According to r2SCAN meta-GGA, AgPd₃S₄ (silver palladium sulfide) in P4₂/m has an Ag 4d orbital occupancy per atom of 9.6, an occupied Ag 4d band centre relative to E_F of -4.35 eV, a Pd 4d orbital occupancy per atom of 8.9, an occupied Pd 4d band centre relative to E_F of -2.75 eV, a S 3p orbital occupancy per atom of 4.5 and an occupied S 3p band centre relative to E_F of -3.70 eV.

According to r2SCAN+rVV10, C₁₃H₁₂N₄O₂S₂ in P-1 has a N 2p orbital occupancy per atom of 3.4, a centroid of the occupied N 2p PDOS (E_VBM = 0) of -4.05 eV, a S 3p orbital occupancy per atom of 3.8 and a centroid of the occupied S 3p PDOS (E_VBM = 0) of -3.58 eV.